First-principles data

PBE0-D3(BJ) on r2SCAN+rVV10 geometries gives the reaction Si-Si + HF → Si-F + H-Si of one molecule with one Si-Si bond in amorphous Si44O66 (SiOₓ, x = 1.5) (at one 2.37 Å bond picked for a low product, with the attacked Si bonded to 3 O and 1 Si, and the leaving Si to 2 O and 2 Si at angles of 99°, 109° and 117° to the bond) (remark: the same calculation in r2SCAN+rVV10 missed its lab check on reaction energies; the glass is a bond-switching model) an overall reaction energy from the free gas molecule and guest-free glass to the product (negative if downhill) of -1.70 eV.
HSE06 on r2SCAN geometries gives 3C-SiC (F-43m) containing 1.8×10²¹ cm⁻³ of substitutional Al_Si (3.7% of the Si sublattice) (neutral dopants arranged periodically, fixed undoped r2SCAN cell, without spin-orbit interaction) (remark: not checked against measurements) an rms hole–defect scattering matrix element of the dopant multiplied by supercell volume Ω, for q = 0.83 Å⁻¹ at 0.26 eV from the valence band maximum of 18 eV Å³.
harmonic transition-state theory on r2SCAN+rVV10//rev-vdW-DF2 gives the elementary step Rh(CH2CHCH2)(CO)2* + O* → Rh(CO)2* + CH2CH(CH2)O* on Rh(211) (remark: the same calculation in rev-vdW-DF2 missed its lab check on barriers; a lower path, on which other bonds change too, may exist; the slab's lower magnetic state isn't used) a log10 of the forward rate constant in s⁻¹ at 200 °C, per site at unit coverages of -13.5, a log10 of the forward rate constant in s⁻¹ at 300 °C, per site at unit coverages of -9.0, a log10 of the forward rate constant in s⁻¹ at 400 °C, per site at unit coverages of -5.8 and a log10 of the reverse reaction rate per site in s⁻¹ at unit coverages and 300 °C of 1.1.
r2SCAN predicts that a Zn atom (bonded to 4 O; 3.74 Å from the defect) at an O vacancy (charge 0; the missing O was bonded to 1 In, 2 Ga and 1 Zn; nearest metals Zn at 1.7 Å, Ga at 1.8 Å, Ga at 1.9 Å, In at 2.5 Å and Zn at 3.7 Å) in InGaZnO4 in a low-density amorphous state at 5.24 g/cm³ (remark: not checked against measurements; a learned potential made the glass; with the core hole its sign may differ) has a ΔE_B(Zn 1s, initial state) with respect to the pristine-film Zn average of 0.06 eV and a defect-induced initial-state shift in the Zn 1s binding energy of the same atom of 0.45 eV.